Simulation summary

crystal & space group & theory & remark & result \\
\hline
MoAu5 & C2/m & PBEsol+DMFT & - & largest lasting moment of a d shell in the paramagnet 1.231 μB; largest instantaneous moment of a d shell 2.239 μB; mass enhancement of the quasiparticles 2.052 \\
RhLuF$_{6}$ & R$\bar{3}$ & PBEsol+DMFT & - & largest lasting moment of a d shell in the paramagnet 0.035 μB; largest instantaneous moment of a d shell 0.781 μB \\
ZnCoCa$_{2}$O$_{2}$Se$_{2}$ & P3m1 & PBEsol+DMFT & not the ground state & largest lasting moment of a d shell in the paramagnet 2.807 μB; largest instantaneous moment of a d shell 2.846 μB \\
GaTiHfC & P$\bar{3}$m1 & PBEsol+DMFT & - & largest lasting moment of a d shell in the paramagnet 0.084 μB; largest instantaneous moment of a d shell 1.550 μB; mass enhancement of the quasiparticles 1.067 \\
Ni$_{2}$Pt$_{3}$Ru & P3m1 & PBEsol+DMFT & - & largest lasting moment of a d shell in the paramagnet 0.483 μB; largest instantaneous moment of a d shell 1.623 μB; mass enhancement of the quasiparticles 1.841 \\
1T-PdSe$_{2}$ & P$\bar{3}$m1 & PBEsol+DMFT & - & largest lasting moment of a d shell in the paramagnet 0.039 μB; largest instantaneous moment of a d shell 0.959 μB; mass enhancement of the quasiparticles 1.035 \\
RhAgW$_{2}$ & Pmm2 & PBEsol+DMFT & - & largest lasting moment of a d shell in the paramagnet 0.045 μB; largest instantaneous moment of a d shell 1.264 μB; mass enhancement of the quasiparticles 1.027 \\
SnMnF$_{6}$ & P$\bar{1}$ & PBEsol+DMFT & not the ground state & largest lasting moment of a d shell in the paramagnet 4.917 μB; largest instantaneous moment of a d shell 4.926 μB \\